{"formula": "1T-HfS2", "sg": "P-3m1", "case": "Ru substituting for Hf, 1 in 9", "xc": "r2SCAN+rVV10", "unit-cell edge length a [angstrom]": 3.594, "c [angstrom]": 5.861, "⟨d_NN⟩ (dopant site, 6-fold coordination) [angstrom]": 2.438, "relative change in mean atomic volume [%]": -2.304}
{"formula": "YGa₃", "sg": "R3̄m, #166", "case": "substitutional Cd impurity at the Ga site (12-fold site), 1 out of 36", "xc": "r2SCAN meta-GGA", "unit-cell edge length a [angstrom]": 6.268, "c [angstrom]": 20.36, "⟨d_NN⟩ (dopant site, 12-fold coordination) [angstrom]": 3.026, "relative change in mean atomic volume [%]": 0.656}
{"formula": "W4Ir5Zn", "sg": "P4/mmm", "xc": "r2SCAN meta-GGA", "unit-cell edge length a [angstrom]": 2.780, "c [angstrom]": 18.94}
{"formula": "ScZr₃Pd₁₂", "sg": "P4/mmm, #123", "case": "substitutional In impurity at the Pd site (site 4 of 5), 1 out of 24", "xc": "r2SCAN meta-GGA", "unit-cell edge length a [angstrom]": 4.010, "c [angstrom]": 16.06, "⟨d_NN⟩ (dopant site, 12-fold coordination) [angstrom]": 2.885, "relative change in mean atomic volume [%]": 1.574}
{"formula": "HfTiN2", "sg": "P63/mmc", "xc": "r2SCAN meta-GGA", "unit-cell edge length a [angstrom]": 3.094, "c [angstrom]": 10.31, "crystal density [g/cm³]": 9.881, "avg. NN distance r_NN [angstrom]": 2.197, "shortest interatomic distance d_min [angstrom]": 2.191}
{"formula": "Sc₂TaRh₉", "sg": "P4/mmm, #123", "xc": "r2SCAN meta-GGA", "unit-cell edge length a [angstrom]": 3.884, "c [angstrom]": 11.67}
{"formula": "CaTi2O4", "sg": "Cmcm", "case": "Sb substituting for Ti, 1 in 12", "xc": "r2SCAN meta-GGA", "unit-cell edge length a [angstrom]": 3.081, "b-axis lattice constant [angstrom]": 9.841, "c [angstrom]": 10.19, "⟨d_NN⟩ (dopant site, 6-fold coordination) [angstrom]": 2.272, "relative change in mean atomic volume [%]": 3.294}
{"formula": "TiNbPdZn", "sg": "P4mm, #99", "xc": "r2SCAN meta-GGA", "unit-cell edge length a [angstrom]": 2.824, "c [angstrom]": 7.915}
{"formula": "HfPd₂Ag", "sg": "P4/mmm, #123", "xc": "r2SCAN meta-GGA", "unit-cell edge length a [angstrom]": 3.415, "c [angstrom]": 5.785}
{"formula": "Co₃CuAl₄", "sg": "P4/mmm, #123", "case": "substitutional Ga impurity at the Al site (13-fold site), 1 out of 16", "xc": "r2SCAN meta-GGA", "unit-cell edge length a [angstrom]": 2.822, "c [angstrom]": 11.71, "⟨d_NN⟩ (dopant site, 13-fold coordination) [angstrom]": 2.631, "relative change in mean atomic volume [%]": 0.107}
{"formula": "CdHg₂SeTe₂", "sg": "C2, #5", "case": "substitutional Ag impurity at the Hg site (next to 2 Se and 2 Te), 1 out of 10", "xc": "DFT (PBEsol)", "unit-cell edge length a [angstrom]": 6.357, "b-axis lattice constant [angstrom]": 19.01, "c [angstrom]": 4.483, "⟨d_NN⟩ (dopant site, 4-fold coordination) [angstrom]": 2.664, "relative change in mean atomic volume [%]": -1.119}
{"formula": "D011 nickel trialuminide", "case": "substitutional Cd impurity at the Al site (3-fold site), 1 out of 24", "xc": "r2SCAN meta-GGA", "unit-cell edge length a [angstrom]": 6.640, "b-axis lattice constant [angstrom]": 7.330, "c [angstrom]": 4.769, "⟨d_NN⟩ (dopant site, 3-fold coordination) [angstrom]": 2.569, "relative change in mean atomic volume [%]": 1.331}
{"formula": "BaRh₆Ge₄", "sg": "P6̄m2, #187", "xc": "r2SCAN meta-GGA", "unit-cell edge length a [angstrom]": 7.247, "c [angstrom]": 3.896}
{"formula": "Nb₂W₂Se₇Te", "sg": "P1, #1", "case": "substitutional I impurity at the Se site (site 3 of 7), 1 out of 14", "xc": "r2SCAN+D3(BJ)", "unit-cell edge length a [angstrom]": 3.422, "b-axis lattice constant [angstrom]": 5.924, "c [angstrom]": 13.59, "⟨d_NN⟩ (dopant site, 3-fold coordination) [angstrom]": 2.769, "relative change in mean atomic volume [%]": 1.597}
{"formula": "Ti3Pt", "sg": "Pm-3n", "case": "Pd substituting for Pt, 1 in 8", "xc": "r2SCAN meta-GGA", "unit-cell edge length a [angstrom]": 5.025, "⟨d_NN⟩ (dopant site, 12-fold coordination) [angstrom]": 2.823, "relative change in mean atomic volume [%]": 0.158}
{"formula": "SrNi₂Ge₂", "sg": "I4/mmm, #139", "xc": "r2SCAN meta-GGA", "unit-cell edge length a [angstrom]": 4.149, "c [angstrom]": 10.36, "crystal density [g/cm³]": 6.524, "avg. NN distance r_NN [angstrom]": 2.539, "shortest interatomic distance d_min [angstrom]": 2.353, "expt.": "a = 4.178, c = 10.252 Å (ThCr2Si2 type, polycrystal, powder X-ray diffraction)"}